free-standing slab model of the anatase (I41/amd) TiO₂ (112) surface containing 6 cation layers, lattice relaxed parallel to the surface, original as-cut areas, both faces bare; LDA on r2SCAN+rVV10 geometries (remark: not checked against measurements; these methods wrongly put other TiO2 phases below rutile); energy relative to the bulk rutile (P42/mnm) phase: 294.9 meV per cation; energy of the crystal that it was cut from relative to the bulk rutile (P42/mnm) phase: -35.8 meV per cation